* CsMgF3 (Pm-3m), 300 K: r²SCAN lattice heat conductivity 3.8 W m⁻¹ K⁻¹, isotopically pure κph 3.8 W m⁻¹ K⁻¹, lattice contribution to the thermal conductivity with 100 nm grains 3.0 W m⁻¹ K⁻¹, phononic thermal diffusivity 1.5 mm²/s, volumetric heat capacity at constant volume 2.52 MJ/(m³ K), heat-capacity-weighted anharmonic phonon linewidth as a percentage of frequency 4.7